DFT results

| formula | case | functional | remark | F 1s binding energy (referenced to the vacuum level of the adsorbate-free surface, calibrated to one measured line) [eV] |
|---|---|---|---|---|
| clean (001)-oriented monoclinic HfO$_2$ surface | F atom (in BF2; bonded to B, and to Hf of the surface) of reacted BF3 (split into BF2 (on Hf and O) and F (on Hf)), adsorbed at an areal density of 0.95/nm² | HSE06 ΔSCF on r2SCAN+rVV10 geometries | its lab check passed, but had no case like this; the surface is metastable, as it has a lower form; other products may be lower | 691.98 |
| β-Si3N4(0001) with 6.0 F and 6.0 NH per nm² | surface F atom (bonded to Si, and to Al of the adsorbate; level with the adsorbate-free surface's top heavy atom) beside intact adsorbed AlMe2(OiPr), coverage 0.67 per nm² | PBEsol ΔSCF on r2SCAN+rVV10 geometries | its lab check passed, but had no case like this; at best metastable, as a reacted form is lower | 692.73 |